Computed values

| Crystal | Space group | Case | Theory | Total magnetic moment per cell [μB] | Highest spin moment of any atom [μB] |
|---|---|---|---|---|---|
| MgV2O6 | C2/m | neutral Mg-on-V antisite, 27-atom cell | PBEsol | 1 | 1.211 |
| trigonal ZrSi3O8 | P3, No. 143 | neutral silicon-site vacancy (VSi) (site 3 of 3), 36-atom host supercell | PBEsol | 2 | 0.374 |